We ran DFT (PBEsol) on orthorhombic MgPt5 (Cmmm, #65) (uniaxial strain ∥ [100]: +1.5%) (remark: without LO-TO splitting) and found that its maximum zone-center phonon frequency (no LO-TO splitting) is 296 cm-1.

When BaSrPdAg (Amm2) (+2% biaxial strain in the (001) plane, other dimensions held) is calculated with hybrid DFT (HSE06) (remark: without LO-TO splitting), the maximum zone-center phonon frequency (no LO-TO splitting) is 115 cm-1.

We ran DFT (PBEsol) on orthorhombic CY2 (Cmcm, #63) (remark: without LO-TO splitting) and found that its maximum zone-center phonon frequency (no LO-TO splitting) is 467 cm-1.

We ran hybrid DFT (HSE06) on tetragonal AlRu3Ti2 (P4/mmm, #123) (biaxially strained by +2.4% in the (001) plane) (remark: without LO-TO splitting) and found that its maximum zone-center phonon frequency (no LO-TO splitting) is 380 cm-1.

When LiMg2Hf3Ir6 (Immm) is calculated with PET-OMat-S (machine-learned potential) (remark: without LO-TO splitting), the maximum zone-center phonon frequency (no LO-TO splitting) is 392 cm-1.

We ran MACE-MPA-0 (machine-learned potential) on orthorhombic PtRu3Si3Zr2 (Amm2, #38) (remark: without LO-TO splitting) and found that its maximum zone-center phonon frequency (no LO-TO splitting) is 375 cm-1.

We ran PET-OMat-S (machine-learned potential) on GaAl2Sb3 (I-4m2) (remark: without LO-TO splitting) and found that its maximum zone-center phonon frequency (no LO-TO splitting) is 329 cm-1.

When SrGa2O4 (P21) (on the lattice of SrAl2O4) is calculated with DFT (r2SCAN) (remark: without LO-TO splitting), the maximum zone-center phonon frequency (no LO-TO splitting) is 830 cm-1.

When rhombohedral CsSe2Y (R-3m, #166) is calculated with DFT (PBEsol) (remark: without LO-TO splitting), the maximum zone-center phonon frequency (no LO-TO splitting) is 203 cm-1.

We ran DFT (PBEsol) on 4H hexagonal Ag (biaxially strained by +1% in the (0001) plane) (remark: without LO-TO splitting) and found that its maximum zone-center phonon frequency (no LO-TO splitting) is 180 cm-1.

When orthorhombic GaMgPdPt (Pmmm, #47) is calculated with MACE-MPA-0 (machine-learned potential) (remark: without LO-TO splitting), the maximum zone-center phonon frequency (no LO-TO splitting) is 269 cm-1.

We ran AM05+SOC on RuAl2 (I4/mmm) (+2.25% uniaxial strain along [001]) (remark: without LO-TO splitting) and found that its maximum zone-center phonon frequency (no LO-TO splitting) is 440 cm-1.

When tetragonal Cu2NiS4Si (I-42m, #121) is calculated with DFT (r2SCAN) (remark: not the ground state; doubtful: the result may have an error that comes from the set-up or the analysis; without LO-TO splitting), the maximum zone-center phonon frequency (no LO-TO splitting) is 480 cm-1.

When orthorhombic Cs2PtS2 (Immm, #71) is calculated with MACE-MPA-0+D3(BJ) (machine-learned potential) (remark: without LO-TO splitting), the maximum zone-center phonon frequency (no LO-TO splitting) is 327 cm-1.

When rhombohedral Ca2LaO6Ta (R-3, #148) is calculated with DFT (PBEsol) (remark: without LO-TO splitting), the maximum zone-center phonon frequency (no LO-TO splitting) is 752 cm-1.

We ran DFT (r2SCAN) on α-O3W (P4/nmm, #129) (remark: without LO-TO splitting) and found that its maximum zone-center phonon frequency (no LO-TO splitting) is 1055 cm-1.